Simulation summary

Calculations on Cu incorporated on the Be sublattice (site 2 of 2) in beryllium diphosphide (space group No. 15) (1 in 8) with HSE06 yield a computed max. energy gap near EF of 0.861 eV and a computed energy separation between the highest filled and lowest empty states of 0.000 eV.